DFT results

* W2MoSi6 [C222], neutral W-on-Mo antisite (WMo), 36-atom supercell, elemental reference states: PET-MAD-S 1.6 (machine-learned potential) formation energy 0.5 eV
* AgSi4(100) surface [Fmmm], d_slab = 9.8 Å: GGA-PBEsol surface energy 0.4 J/m²
* ZrSiO4 [P2]: rVV10 (remark: doubtful: it includes the strain energy of another functional's geometry) formation energy -3.1 eV per atom [expt.: ZrSiO4 (zircon, I41/amd): formation enthalpy -2033.4 kJ/mol]
* Al3NPAs [Imm2], neutral As self-interstitial (As_i), 30-atom supercell: mBJ net spin moment of the cell 1 μB, largest spin moment on one atom 0.306 μB
* ordered Mg0.6Zn0.4O [C2/m], neutral Zn monovacancy (VZn), 30-atom supercell: r²SCAN net spin moment of the cell 2 μB, largest spin moment on one atom 0.238 μB
* Ti3NbAl2C2(11-20) surface [P3m1], d_slab = 6.1 Å: r²SCAN work function 3.3 eV
* ordered TaAs0.5P0.5 [Imm2], Hf on the Ta site (HfTa) (next to 2 As and 4 P), 5.56% Hf doping: vdW-DF-C09 density of states within about 0.4 eV of the Fermi level 0.228 states/eV per atom
* Ga2Al2NAsP2 [Pm]: PET-MAD-S 1.6 (machine-learned potential) volume 18 Å³ per atom